Computed values

When CO2 on α-cristobalite SiO2 (101) with 4.9 F per square nanometre (coverage 0.61 per nm², intact) is calculated with ωB97M-V//r²SCAN+rVV10 (remark: not checked against measurements), the adsorption energy, negative when adsorption is favourable is -0.23 eV.
We ran HSE06-D3//r²SCAN+rVV10 on Mo(CO)6* on rutile SnO2(110) fluorinated with 4.7 on-top and 4.7 bridging F per nm² (coverage 0.78 per nm², intact) (remark: not checked against measurements; the program warned about an electronic state; the gap nearly closes, so it's sensitive to the cell and method; depends on the slab's thickness) and found that its adsorption energy, negative when adsorption is favourable is -0.69 eV.
When CoCp(CO)2 adsorbed on Si-terminated CoSi2(111) precovered with 8.1 Cl per nm² (1.49 nm² cell) is calculated with RPBE//rev-vdW-DF2 (remark: the same calculation in rev-vdW-DF2 missed its lab check on clean surfaces; the surface itself rearranges), the surface binding energy of the adsorbate, E_b (negative if bound) is 0.11 eV.
We ran rev-vdW-DF2//r²SCAN+rVV10 on MeOH adsorbed on Ge(111), with one H on each top Ge atom (coverage 0.80 per nm², intact) (remark: not checked against measurements) and found that its adsorption energy, negative when adsorption is favourable is -0.17 eV.
When N2H4 adsorbed on Mo(321) precovered with 1.8 acac per nm² (1.67 nm² cell, acac: acetylacetonate) is calculated with optB88-vdW//rev-vdW-DF2 (remark: the same calculation in rev-vdW-DF2 missed its lab check on clean surfaces; the layer has a lower arrangement that the search missed), the surface binding energy of the adsorbate, E_b (negative if bound) is -1.75 eV.
When Al(N(CH3)2)3 adsorbed on Al/Ni-terminated NiAl(110) precovered with 1.2 iPr-amd per nm² (1.64 nm² cell, iPr-amd: N,N'-diisopropylacetamidinate) is calculated with r²SCAN+rVV10//rev-vdW-DF2 (remark: the same calculation in rev-vdW-DF2 missed its lab check on clean surfaces), the surface binding energy of the adsorbate, E_b (negative if bound) is -1.87 eV and the adsorption energy relative to that on the clean surface (positive = destabilized) is 0.89 eV.
We ran RPBE-D3//r²SCAN+rVV10 on ZrCl4 on (111)-oriented diamond with a single hydrogen atom bonded to every surface carbon (coverage 1.14 per nm², intact) (remark: not checked against measurements) and found that its adsorption energy, negative when adsorption is favourable is -0.39 eV.
We ran ωB97M-V//r²SCAN+rVV10 on GaMe3 adsorbed on bare monoclinic ZrO2(001) (coverage 0.93 per nm², intact) (remark: not checked against measurements; the surface is metastable, as it has a lower form) and found that its adsorption energy, negative when adsorption is favourable is -1.61 eV.
When CH2CCHCCH adsorbed on Al/Cu-terminated η2-CuAl(001) (axes b < c < a) is calculated with r²SCAN+rVV10//rev-vdW-DF2 (remark: the same calculation in rev-vdW-DF2 missed its lab check), the surface binding energy of the adsorbate, E_b (negative if bound) is -3.07 eV and the formation energy relative to CH4(g) and H2(g) is 7.27 eV.
When CH3Br on Si-terminated Mo5Si3(110) is calculated with r²SCAN+rVV10//rev-vdW-DF2 (remark: the same calculation in rev-vdW-DF2 missed its lab check), the surface binding energy of the adsorbate, E_b (negative if bound) is -0.69 eV and the formation energy relative to CH4(g), HBr(g) and H2(g) is 0.16 eV.
We ran RPBE-D3//r²SCAN+rVV10 on SiMe3(NMe2) adsorbed on Si(111), with one F on each top Si atom (coverage 0.87 per nm², intact) (remark: not checked against measurements; the gap nearly closes, so it's sensitive to the cell and method; an idealized termination) and found that its adsorption energy, negative when adsorption is favourable is -0.37 eV.
We ran rev-vdW-DF2//r²SCAN+rVV10 on Pt(MeCp)Me3 adsorbed on bare GaN(10-10) (coverage 1.01 per nm², intact) (remark: not checked against measurements; partly dissociated, with a bond stretched by over 18%; at best metastable, as a reacted form is lower in r2SCAN+rVV10) and found that its adsorption energy, negative when adsorption is favourable is -1.40 eV.
We ran optB88-vdW//rev-vdW-DF2 on PF3 adsorbed on Si-terminated IrSi(011) (axes b < a < c) precovered with 16.5 Si per nm² (1.57 nm² cell) (remark: the same calculation in rev-vdW-DF2 missed its lab check on clean surfaces) and found that its surface binding energy of the adsorbate, E_b (negative if bound) is -0.38 eV.
We ran HSE06-D3//r²SCAN+rVV10 on N2 adsorbed on fluorinated anatase TiO2(101), with 5.2 terminal F and 5.2 bridging F per nm² (coverage 0.86 per nm², intact) (remark: not checked against measurements) and found that its adsorption energy, negative when adsorption is favourable is -0.15 eV.
We ran rev-vdW-DF2 on RhCl(CO)2 on the (211) surface of rhodium precovered with 5.6 aluminum atoms per nm² (1.07 nm² cell) (remark: this method missed its lab check on clean surfaces; a ligand is bound by another atom than usual; an adsorbed state may be short-lived; it may split as it lands) and found that its surface binding energy of the adsorbate, E_b (negative if bound) is -4.30 eV and its adsorption energy relative to that on the clean surface (positive = destabilized) is 0.08 eV.
We ran HSE06-D3//r²SCAN+rVV10 on PH3 on a 2×2 GaAs(100) surface terminated in As dimers, one H per dimer (coverage 0.78 per nm², intact) (remark: not checked against measurements) and found that its adsorption energy, negative when adsorption is favourable is -0.43 eV.
When H2O2 adsorbed on Ir(111) precovered with 3.1 acac per nm² (1.61 nm² cell, acac: acetylacetonate) is calculated with RPBE//rev-vdW-DF2 (remark: the same calculation in rev-vdW-DF2 missed its lab check on clean surfaces; the layer has a lower arrangement that the search missed; the search may have missed a lower arrangement of the layer), the surface binding energy of the adsorbate, E_b (negative if bound) is 0.05 eV.
We ran RPBE//rev-vdW-DF2 on Ru(EtCp)(dmpd) adsorbed on Ru(10-15) precovered with 5.9 CO per nm² (1.69 nm² cell, dmpd: 2,4-dimethylpentadienyl) (remark: the same calculation in rev-vdW-DF2 missed its lab check on clean surfaces) and found that its surface binding energy of the adsorbate, E_b (negative if bound) is 0.82 eV and its adsorption energy relative to that on the clean surface (positive = destabilized) is 2.36 eV.
When CH3NHCH2CH2N(CH3)CH3 on Al-terminated Ni2Al3(10-11) is calculated with r²SCAN+rVV10//rev-vdW-DF2 (remark: the same calculation in rev-vdW-DF2 missed its lab check), the surface binding energy of the adsorbate, E_b (negative if bound) is -2.00 eV and the formation energy relative to CH4(g), NH3(g) and H2(g) is 3.61 eV.
We ran r²SCAN+rVV10 on SiH2(NEt2)2 adsorbed on W(110), with half a layer of O in threefold hollows (2×1) (coverage 0.59 per nm², intact) (remark: not checked against measurements; at best metastable, as a reacted form is lower in r2SCAN+rVV10) and found that its adsorption energy, negative when adsorption is favourable is -1.80 eV.
When HF on Si-terminated Mo3Si(110) with 8.9 F atoms per nm² preadsorbed (1.35 nm² cell) is calculated with RPBE//rev-vdW-DF2 (remark: the same calculation in rev-vdW-DF2 missed its lab check on clean surfaces; the surface itself rearranges), the surface binding energy of the adsorbate, E_b (negative if bound) is -0.40 eV.
We ran r²SCAN+rVV10//rev-vdW-DF2 on atomic Cl adsorbed on Co/Si-terminated CoSi(100) precovered with 1.9 (EtCp) per nm² (1.56 nm² cell) (remark: the same calculation in rev-vdW-DF2 missed its lab check on clean surfaces; the slab's lower magnetic state isn't used) and found that its surface binding energy of the adsorbate, E_b (negative if bound) is -3.62 eV.
When Al(Me-amd)(C2H5)2 adsorbed on Al/Cu-terminated θ-CuAl2(101) (Me-amd: N,N'-dimethylacetamidinate) is calculated with r²SCAN+rVV10//rev-vdW-DF2 (remark: the same calculation in rev-vdW-DF2 missed its lab check), the surface binding energy of the adsorbate, E_b (negative if bound) is -1.70 eV and the formation energy taking Al(s), CH4(g), NH3(g) and H2(g) as the reference states is 5.31 eV.
When SiH4 adsorbed on Si-terminated tetragonal WSi2(112) precovered with 16.9 F per nm² (1.24 nm² cell) is calculated with optB88-vdW//rev-vdW-DF2 (remark: the same calculation in rev-vdW-DF2 missed its lab check on clean surfaces; the surface itself rearranges; the layer has a lower arrangement that the search missed; may include a further rebuilding of the surface), the surface binding energy of the adsorbate, E_b (negative if bound) is -0.30 eV and the adsorption energy relative to that on the clean surface (positive = destabilized) is -0.02 eV.